Calculations on SnRu2S4 (space group Fd-3m) with GGA-PBE yield an E_f of -0.33 eV per atom.
With GGA-PBE, we obtain for SbAsO4 (space group P21/m) an E_f of -1.25 eV per atom.
With r²SCAN+U+rVV10, we obtain for InVCl3 (space group R-3) an E_f of -1.31 eV per atom.
Calculations on tetragonal neptunium bismuthide (space group No. 123) with GGA-PBE yield an E_f of 0.08 eV per atom.
Measurements on Sn (grey, Fd-3m) find a formation enthalpy of -2.1 kJ/mol (298 K). Calculations on Sn (space group I4/mmm) with r²SCAN yield an E_f of 0.08 eV per atom.
With r²SCAN, we obtain for tetragonal LiNdPb6 (space group No. 123) an E_f of -0.32 eV per atom.
Calculations on orthorhombic BN3OSi2 (space group No. 46) with r²SCAN yield an E_f of -1.64 eV per atom.
Calculations on CeCuGe (space group P63/mmc) with r²SCAN yield an E_f of -0.70 eV per atom.
Calculations on tetragonal H4K2NiRb2 (space group No. 139) with r²SCAN+rVV10 yield an E_f of -0.13 eV per atom.
With r²SCAN+rVV10, we obtain for triclinic Br6ClGaPb2 (space group No. 1) an E_f of -1.06 eV per atom.
Calculations on orthorhombic O6Os2Pb (space group No. 65) with r²SCAN yield an E_f of -1.11 eV per atom.
With r²SCAN, we obtain for Cs2RhAsH6 (space group P-3m1) an E_f of -0.08 eV per atom.
Calculations on orthorhombic InMgMnS4 (space group No. 74) with r²SCAN yield an E_f of -1.04 eV per atom.
With r²SCAN, we obtain for monoclinic KSbSe2 (space group No. 9) an E_f of -0.75 eV per atom.
Calculations on Cs2TlTaS4 (space group Cmc21) with r²SCAN yield an E_f of -1.27 eV per atom.
With r²SCAN+U, we obtain for monoclinic BiO3V (space group No. 14) an E_f of -1.93 eV per atom.
In experiments on Na2S (Fm-3m), the formation enthalpy is -364.8 kJ/mol (298 K). Calculations on orthorhombic sodium sulphide (space group No. 62) with r²SCAN+rVV10 yield an E_f of -1.24 eV per atom.
With r²SCAN+D4, we obtain for rhombohedral lutetium oxyhydroxide (space group No. 160) an E_f of -2.80 eV per atom.
Calculations on monoclinic Cl3FFeTl (space group No. 6) with HSE yield an E_f of -1.45 eV per atom.
With vdW-DF3-opt2, we obtain for monoclinic AlBiO3 (space group No. 8) an E_f of -2.29 eV per atom.
With r²SCAN, we obtain for Mn2FeGe2 (space group Pnma) an E_f of -0.10 eV per atom.
With r²SCAN, we obtain for monoclinic Hf4N5Sc (space group No. 12) an E_f of -1.98 eV per atom.
Calculations on hexagonal rubidium telluride (space group No. 194) with r²SCAN+rVV10 yield an E_f of -1.19 eV per atom.
Calculations on orthorhombic CaCdCs4O4 (space group No. 18) with r²SCAN yield an E_f of -1.55 eV per atom.
Calculations on monoclinic iron(II) pyrophosphate (space group No. 14) with r²SCAN+U yield an E_f of -2.18 eV per atom.
With r²SCAN, we obtain for hexagonal AgInLu (space group No. 189) an E_f of -0.43 eV per atom.
Calculations on trigonal AsNi2O6 (space group No. 149) with r²SCAN yield an E_f of -1.04 eV per atom.
Calculations on rhombohedral AlAsO6Pb2 (space group No. 146) with r²SCAN+rVV10 yield an E_f of -1.90 eV per atom.
Calculations on orthorhombic Fe2O5Sr3 (space group No. 71) with r²SCAN+U+rVV10 yield an E_f of -2.48 eV per atom.
Calculations on rhombohedral S3SbTl3 (space group No. 160) with r²SCAN+rVV10 yield an E_f of -0.29 eV per atom.
With r²SCAN, we obtain for MgRh3H4 (space group P4/mmm) an E_f of -0.13 eV per atom.
With r²SCAN, we obtain for hexagonal Al3HfTiZr2 (space group No. 187) an E_f of -0.43 eV per atom.